Calculated properties

Compound	Symmetry	Case	experiment	Functional	Remark	Mean electron mass [m_e]
SnTiBa2O6	No. 123	uniaxially strained by -1.2% along [001]	-	PBE	-	0.39
Na4SeSO8	F222	-2.4% uniaxial strain along [100]	-	r2SCAN	-	0.64
4H-silicon carbide	-	uniaxially strained by +3% along [0001]	unstrained SiC (4H, P63mc): electron mass = 0.36 m_e (conductivity)	r2SCAN	-	0.34
TaSbO5	No. 38	-	-	PBE	-	0.47
Sc2GeSb2S7	P-3m1	-	-	LDA	doubtful	0.45
Ca2OF2	Cmmm	at 3 GPa	-	r2SCAN	-	0.66
Al4Bi2O9	No. 55	under biaxial strain of +2% in the (001) plane, other dimensions fixed	-	PBEsol	-	0.58
AlScLa2O6	No. 87	(001)-plane biaxial strain: +2%	-	PBEsol	-	0.72
Al3Ga2In3P8	No. 8	(001)-plane biaxial strain: -0.75%	-	r2SCAN	doubtful	0.37
GeSi2N4	Pm	at 4.5 GPa	-	LDA	-	0.54
Zn3CaS3Se	No. 156	-	-	PBEsol	-	0.17
O3-sodium cobalt oxide	No. 166	uniaxially strained by +3% along [1-100]	-	TASK	doubtful: the result may have an error that comes from the set-up or the analysis	1.59